At the r2SCAN level, the (Al_Si–S_O) defect complex in α-quartz SiO2 (lowest-energy configuration for each charge state) (remark: not checked against measurements) shows a (0/-) defect level above the top of the valence band of 2.20 eV, a pressure coefficient of ε(0/-1) − E_V of 50 meV/GPa and a pressure coefficient of E_C − ε(0/-1) of 43 meV/GPa.
At the HSE06 level, Bi_B in cubic BAs in F-43m, no. 216 (remark: spin-orbit coupling matters here, and is left out) shows a (2+/+) defect level above the top of the valence band of 0.68 eV, a (2+/+) defect level below the bottom of the conduction band of 1.15 eV, a (+/0) defect level above the top of the valence band of 1.13 eV and a (+/0) defect level below the bottom of the conduction band of 0.69 eV.
According to DD-RSH-CAM, Ba_Mg in ZnMgO2 in Pmc2_1, no. 26 (atomically ordered alloy) (remark: the host's gap may be too wide) has a (2+/+) defect level above the top of the valence band of 0.31 eV, a (2+/+) defect level below the bottom of the conduction band of 5.42 eV, a (+/0) defect level above the top of the valence band of 1.73 eV and a (+/0) defect level below the bottom of the conduction band of 4.01 eV.
According to r2SCAN, Sb_Zn in sphalerite ZnTe (lowest-energy configuration for each charge state) (remark: one charge would lose its carrier to a band; not checked against measurements) has a (2+/+) defect level above the top of the valence band of -0.16 eV, a pressure coefficient of ε(+2/+1) − E_V of -14 meV/GPa and a pressure coefficient of E_C − ε(+2/+1) of 115 meV/GPa.
According to r2SCAN with HSE06 band edges, Pd_Al in Al5Y3O12 garnet (at the 16a Wyckoff position with 6 O nearest neighbours, average distance 1.92 Å) (remark: less sure for a partly filled d or f shell; a charge may not be stable; the host's gap may be too narrow) has a (-/2-) defect level above the top of the valence band of 5.38 eV, a (-/2-) defect level below the bottom of the conduction band of 0.87 eV, a (2-/3-) defect level above the top of the valence band of 5.42 eV and a (2-/3-) defect level below the bottom of the conduction band of 0.83 eV.
At the r2SCAN with HSE06 band edges level, Fe_i in Zn7MgSe8 in F-43m, no. 216 (atomically ordered alloy) (remark: a lower state may be missing; less sure for a partly filled d or f shell; the host's gap may be too narrow) shows a (2+/+) defect level above the top of the valence band of 1.07 eV, a (2+/+) defect level below the bottom of the conduction band of 1.43 eV, a (+/0) defect level above the top of the valence band of 2.44 eV and a (+/0) defect level below the bottom of the conduction band of 0.06 eV.
According to DD-RSH-CAM, vanadium at the aluminum position in Al2SbAs in P-4m2, no. 115 (atomically ordered alloy) (remark: spin-orbit coupling matters here, and is left out; less sure for a partly filled d or f shell; this method missed its lab check) has a (0/-) defect level above the top of the valence band of 0.79 eV and a (0/-) defect level below the bottom of the conduction band of 0.63 eV.
At the HSE06 level, N on O's site in HfSiO4 in I41/amd (net spin 1 μB at charge +2 and 0 μB at charge +1, in a metastable form at charge +1) (remark: one charge is never the lowest (negative U); the same atoms are lower as another defect) shows a (2+/+) defect level above the top of the valence band of 1.44 eV and a (2+/+) defect level below the bottom of the conduction band of 5.80 eV.
According to DD-RSH-CAM, Ir_Mg in CdMg3Te4 in P-43m, no. 215 (atomically ordered alloy) (remark: spin-orbit coupling matters here, and is left out; less sure for a partly filled d or f shell) has a (2+/+) defect level above the top of the valence band of 0.31 eV, a (2+/+) defect level below the bottom of the conduction band of 3.05 eV, a (+/0) defect level above the top of the valence band of 0.76 eV, a (+/0) defect level below the bottom of the conduction band of 2.60 eV, a (0/-) defect level above the top of the valence band of 2.35 eV and a (0/-) defect level below the bottom of the conduction band of 1.00 eV.
According to HSE06, the (Te_As–Vac_As) defect complex in zinc blende GaAs (total spin moment of 0 μB in the +2 charge state and 1 μB in the +1 charge state) (remark: one charge is never the lowest (negative U)) has a (2+/+) defect level above the top of the valence band of 0.65 eV and a (2+/+) defect level below the bottom of the conduction band of 0.70 eV.
At the HSE06 level, Cu_In in Al3InAs4 in P-43m, no. 215 (atomically ordered alloy) (remark: less sure for a partly filled d or f shell; this method missed its lab check) shows a (0/-) defect level above the top of the valence band of 0.46 eV, a (0/-) defect level below the bottom of the conduction band of 1.69 eV, a (-/2-) defect level above the top of the valence band of 0.97 eV and a (-/2-) defect level below the bottom of the conduction band of 1.18 eV.
At the HISS level, Sc_Hf in ferroelectric orthorhombic HfO2 (total spin moment of 2 μB in the +1 charge state and 1 μB in the 0 charge state) (remark: the same atoms are lower as another defect; the host itself traps this carrier about as well; this method missed its lab check) shows a (+/0) defect level above the top of the valence band of 1.04 eV and a (+/0) defect level below the bottom of the conduction band of 5.93 eV.
According to PBEsol on r2SCAN geometries, an extra Zn atom in hydrogenated amorphous silicon, with 10% H (mean over cells' lowest sites) (remark: not checked against measurements; a learned potential made the glass; charge or spin leaves the guest in some cells; a charge between them is left out, as it didn't stay on the guest) has a (2+/0) defect level above the top of the valence band of 0.09 eV.
According to r2SCAN with HSE06 band edges, a bismuth-for-aluminum substitution in rhombohedral aluminum fluoride (remark: spin-orbit coupling matters here, and is left out; an unsure finite-size correction; the carriers may be the host's own; a charge may not be stable; the host's gap may be too narrow) has a (2+/+) defect level above the top of the valence band of 1.45 eV and a (2+/+) defect level below the bottom of the conduction band of 9.06 eV.
At the r2SCAN with HSE06 band edges level, Pb_Al in Al7ScN8 in Cm, no. 8 (ordered alloy, Wyckoff position 2a, coordinated by 4 N at an average distance of 1.91 Å) (remark: spin-orbit coupling matters here, and is left out; a charge may not be stable; the host's gap may be too narrow; this method missed its lab check) shows a (-/2-) defect level above the top of the valence band of 5.23 eV and a (-/2-) defect level below the bottom of the conduction band of 0.11 eV.
According to DD-r2SCAN, the (N_O–Si_Al) defect complex in θ-Al2O3 in C2/m, no. 12 (lowest-energy configuration for each charge state) (remark: the pair may not be bound; not checked against measurements) has a (2+/+) defect level above the top of the valence band of 1.27 eV, a pressure coefficient of ε(+2/+1) − E_V of -13 meV/GPa and a pressure coefficient of E_C − ε(+2/+1) of 58 meV/GPa.